Simulation summary

| crystal | symmetry | case | method | remark | result |
|---|---|---|---|---|---|
| MgZnO<sub>2</sub> | Pmma, orthorhombic | B dopant on a Zn site (site 1 of 2), substitution level 1/8 | MS2 | doubtful: it includes the strain energy of another functional's geometry | ΔE_sub 2.37 eV |
| tetragonal BaAg4Zn4 | I4/m, #87 | (101) face, thickness t = 8.1 Å | r2SCAN+SOC | - | vacuum work function 3.54 eV |
| tetragonal MgLaGa2Al | I-4m2, #119 | neutral Ga-site vacancy (VGa), 25 atoms per supercell | DFT-r2SCAN | - | average outward breathing displacement of the defect's nearest neighbours -0.129 angstrom; displacement d_max of the most displaced host atom 0.365 angstrom |
| monoclinic ScSb3Se4Te2 | Cm, #8 | - | PET-OMat-S+D3(BJ) (machine-learned potential) | - | bulk elastic modulus 37 GPa |